Simulation summary

When the Al<sub>Si</sub> defect (site 1 of 4) in ordered Sn<sub>0.2</sub>Si<sub>0.8</sub>C [P3m1, no. 156] (site fraction 1/16) is calculated with PET-MAD-S 1.6 (machine-learned potential), the energy of substitution is 0.9 eV.
When As substituting for Sb in Bi5Sb3 [R3m] (1 in 12) is calculated with r2SCAN, the energy of substitution is 0.1 eV.
We ran PBE+D3 on the C<sub>N</sub> defect (next to 3 Mg and 1 Sn) in MgSnN<sub>2</sub> [R3m, no. 160] (site fraction 1/14) (remark: doubtful: it includes the strain energy of another functional's geometry) and found that its energy of substitution is 3.9 eV.
We ran r2SCAN on the Si<sub>Al</sub> defect in Sc<sub>4</sub>InAl<sub>2</sub>GaN<sub>8</sub> [P2/m, no. 10] (site fraction 1/4) and found that its energy of substitution is 2.3 eV.
We ran MACE-MPA-0 (machine-learned potential) on the In<sub>Si</sub> defect in beta-SiC (site fraction 1/16) and found that its energy of substitution is 3.1 eV.
When the W<sub>Mo</sub> defect in NbMoN<sub>2</sub> [P-6m2, no. 187] (site fraction 1/9) is calculated with PBEsol, the energy of substitution is 0.3 eV.
We ran PBEsol on the Ge<sub>Al</sub> defect in Mg<sub>2</sub>GaAl<sub>3</sub>O<sub>8</sub> [R-3m, no. 166] (site fraction 1/6) and found that its energy of substitution is 5.6 eV.
When the Mo<sub>Cr</sub> defect in C15 NbCr<sub>2</sub> [Fd-3m, no. 227] (site fraction 1/16) is calculated with PBEsol, the energy of substitution is 0.4 eV.
When the Ti<sub>Ta</sub> defect in TaWMo [I4mm, no. 107] (site fraction 1/9) is calculated with PBEsol, the energy of substitution is 0.0 eV.
We ran PET-OMat-S (machine-learned potential) on the Sb<sub>Bi</sub> defect in CaMg<sub>2</sub>Bi<sub>2</sub> [P-3m1, no. 164] (site fraction 1/12) and found that its energy of substitution is -0.5 eV.
We ran PET-OMat-S+D3(BJ) (machine-learned potential) on Zn substituting for In in InGaO3 [R32] (1 in 8) and found that its energy of substitution is 1.5 eV.
We ran PBE on the Al<sub>Si</sub> defect in ordered Ge<sub>0.75</sub>Si<sub>0.25</sub> [P-4m2, no. 115] (site fraction 1/8) (remark: doubtful) and found that its energy of substitution is 0.1 eV.
We ran LAK on the Zr<sub>Y</sub> defect (site 1 of 2) in Y<sub>3</sub>InN<sub>4</sub> [R-3m, no. 166] (site fraction 1/12) (remark: doubtful: it includes the strain energy of another functional's geometry) and found that its energy of substitution is 0.4 eV.
We ran r2SCAN on C substituting for N in Ca4In2N [I41/amd] (1 in 4) and found that its energy of substitution is 3.5 eV.
We ran PBEsol+D3 on the Sb<sub>Zn</sub> defect in defect chalcopyrite ZnGa<sub>2</sub>S<sub>4</sub> (site fraction 1/5) (remark: doubtful: it includes the strain energy of another functional's geometry) and found that its energy of substitution is 3.7 eV.
When the P<sub>S</sub> defect in molybdenite (MoS<sub>2</sub>) [P6<sub>3</sub>/mmc, no. 194] (1-in-16 doping, with +1.5% equibiaxial strain parallel to (0001)) is calculated with PET-OMat-S (machine-learned potential) (remark: doubtful: it includes the strain energy of another functional's geometry), the energy of substitution is 1.5 eV.